Simulation summary

At the MACE-MPA-0 (machine-learned potential) level, Cd2SSe (space group P3m1) shows an energy relative to the ordered Cm structure of 3.573 meV/atom.

At the PET-OMAD-S (machine-learned potential) level, In3AlP3As (space group Amm2) shows an energy relative to the ordered Cm structure of 0.777 meV/atom.

At the PET-MAD-S 1.6 (machine-learned potential) level, WMoN2 (space group Pmma) (remark: doubtful: the cells may differ in a second way, such as a distortion that only some of them made, so their differences needn't come from the stated change) shows an energy relative to the ordered Cm structure of 39.29 meV/atom.